rev-vdW-DF2 gives one tantalum atom incorporated substitutionally on the silicon sublattice of tetragonal MoSi2 at 2.3 Å below the Mo/Si-terminated (110) surface (remark: this method missed its lab check on pure metals) a substitutional energy of Ta at the Si site (μ_Ta and μ_Si from the pure solids) of 1.68 eV and an energy of segregation from the corresponding site 4.5 Å deep to this site (negative if favorable) of -0.44 eV.
RPBE on r2SCAN geometries gives Bi substituted at the Ti position in non-crystalline Ti47N33O20 (mean over sites) (remark: not checked against measurements; a learned potential made the glass) an E_sub with μ_Bi and μ_Ti set to the bulk elements of 6.18 eV.